DFT results

formula & space group & case & method & result \\
\hline
Nb$_2$SrO$_4$ & Pbcm, No. 57 & - & r2SCAN meta-GGA & lattice thermal conductivity in its best direction at 300 K by the Boltzmann equation in r2SCAN 28.96 W/(m K) \\
Hf$_3$Sc$_4$O$_{12}$ & P$\bar{1}$, No. 2 & - & r2SCAN meta-GGA & lattice thermal conductivity in its best direction at 300 K by the Boltzmann equation in r2SCAN 3.34 W/(m K) \\
TmSbO$_4$ & P$\bar{1}$, No. 2 & - & r2SCAN meta-GGA & lattice thermal conductivity in its best direction at 300 K by the Boltzmann equation in r2SCAN 5.44 W/(m K) \\
In$_2$Ag$_2$GeS$_6$ & Cc, No. 9 & - & r2SCAN meta-GGA & lattice thermal conductivity in its best direction at 300 K by the Boltzmann equation in r2SCAN 0.80 W/(m K) \\
MgB$_4$ & Pnma, No. 62 & - & r2SCAN meta-GGA & lattice thermal conductivity in its best direction at 300 K by the Boltzmann equation in r2SCAN 17.18 W/(m K) \\
Ta$_2$Sr$_3$O$_8$ & C2/c, No. 15 & - & r2SCAN meta-GGA & lattice thermal conductivity in its best direction at 300 K by the Boltzmann equation in r2SCAN 4.46 W/(m K) \\
Dy$_2$TeSe$_2$ & Immm, No. 71 & - & r2SCAN meta-GGA & lattice thermal conductivity in its best direction at 300 K by the Boltzmann equation in r2SCAN 4.35 W/(m K) \\
ordered Mg$_{0.8}$Cd$_{0.2}$Se & R3m, No. 160 & - & r2SCAN+rVV10 & lattice thermal conductivity in its best direction at 300 K by the Boltzmann equation in r2SCAN 10.40 W/(m K) \\
ZnCd$_2$S$_3$ & Cmc2$_1$, No. 36 & temperature: 300 & r2SCAN meta-GGA & lattice thermal conductivity in its best direction at 300 K by the Boltzmann equation in r2SCAN 9.33 W/(m K); mean lattice thermal conductivity with one isotope of each element at 300 K by the Boltzmann equation in r2SCAN 9.13 W/(m K); share of the heat-carrying phonons' scattering that is by four-phonon collisions at 300 K by the Boltzmann equation in r2SCAN 22.3 %; free path beyond which half of the heat is carried at 300 K by the Boltzmann equation in r2SCAN 174.3 nm; lattice thermal conductivity along a at 300 K by the Boltzmann equation in r2SCAN 8.17 W/(m K); lattice thermal conductivity along b at 300 K by the Boltzmann equation in r2SCAN 8.95 W/(m K) \\
YScSe3 & Cmcm & - & r2SCAN+rVV10 & lattice thermal conductivity in its best direction at 300 K by the Boltzmann equation in r2SCAN 3.54 W/(m K) \\
ordered CuIn$_{0.5}$Ga$_{0.5}$Te$_2$ & I$\bar{4}$, No. 82 & - & r2SCAN meta-GGA & lattice thermal conductivity in its best direction at 300 K by the Boltzmann equation in r2SCAN 7.91 W/(m K) \\
Ta$_3$InO$_9$ & P2$_1$/m, No. 11 & - & r2SCAN meta-GGA & lattice thermal conductivity in its best direction at 300 K by the Boltzmann equation in r2SCAN 3.98 W/(m K) \\